DFT (r2SCAN) run on cubic Co15LiMn8Si8 in F-43m, cubic finished: a-axis lattice constant = 11.17 angstrom
DFT (r2SCAN) run on hexagonal Ir3RuLa2 in P63/mmc, hexagonal, In atom occupying an Ir lattice site, dopant: In, 16.7% finished: a-axis lattice constant = 5.523 angstrom, lattice parameter c = 9.029 angstrom, avg. dopant–NN distance (6 neighbors) = 2.768 angstrom, relative change in volume per atom = 3.784 %
DFT (r2SCAN) run on rhombohedral NiPtIr2La6 in R3, rhombohedral, Au atom occupying a Pt lattice site, on 1 of 4 sublattice sites finished: a-axis lattice constant = 7.213 angstrom, lattice parameter c = 19.91 angstrom, avg. dopant–NN distance (7 neighbors) = 3.068 angstrom, relative change in volume per atom = 0.246 %
DFT (r2SCAN) run on hexagonal Al3ZnMg3 in P63/m, hexagonal, Hg atom occupying an Al lattice site, on 1 of 12 sublattice sites finished: a-axis lattice constant = 7.938 angstrom, lattice parameter c = 4.733 angstrom, avg. dopant–NN distance (12 neighbors) = 2.972 angstrom, relative change in volume per atom = 1.030 %